Simulation summary

When CaSb3O4Br3 (I4mm) is calculated with r²SCAN+rVV10, the energy above the hull (EAH) is 36 meV/atom, the cohesive energy (E_coh) is 3.99 eV/atom, the density ρ is 5.60 g/cm3 and the ΔE_f with SOC is -1.574 eV/atom.

When La4GeSb2Te (P2/m) is calculated with r²SCAN+rVV10, the EFG tensor eigenvalue V_zz for Ge is -1.13 ×10²¹ V/m², the Ge-site field-gradient asymmetry parameter is 0.02, the magnitude of the Ge quadrupole coupling constant is 5.38 MHz, the highest zero-field quadrupole resonance frequency of the Ge nuclei is 0.896 MHz, the EFG tensor eigenvalue V_zz for Te is -2.96 ×10²¹ V/m² and the Te-site field-gradient asymmetry parameter is 0.52.